formula & symmetry & case & method & remark & result \\
\hline
Ti$_2$ZrCN$_2$ & I4mm, tetragonal & (110) facet, film thickness 8.7 Å & r2SCAN & - & density of states within about 0.2 eV of the Fermi level 0.262 states/eV per atom \\
GeBi$_2$Se$_2$Te$_2$ & R3m, rhombohedral & - & LAK & - & hole mass (harmonic mean over directions) 0.745 m_e \\
ZrCrCN & P3m1 & - & HSE03 & - & calculated band gap 0.00 eV \\
LaTi$_2$TaO$_8$ & I$\bar{4}$m2, tetragonal & (100) facet, film thickness 7.1 Å & PBE & - & surface energy 0.17 J/m2 \\
B20 PtAl & P2$_1$3, cubic & (001) facet, film thickness 7.4 Å & r2SCAN & - & work function 4.58 eV \\
ZnCl2 & I-42d & (110) surface, 5.8 Å film & PBE+D3 & doubtful: it includes the strain energy of another functional's geometry & surface energy 0.29 J/m2 \\
MnPd$_4$Zn & P2$_1$/m, monoclinic & (010) facet, film thickness 6.2 Å & PBE & not the ground state & work function 4.65 eV \\
C15 HfV2 & Fd-3m & neutral V-on-Hf antisite, 24-atom cell & r2SCAN & - & density of states within about 0.4 eV of the Fermi level 2.015 states/eV per atom \\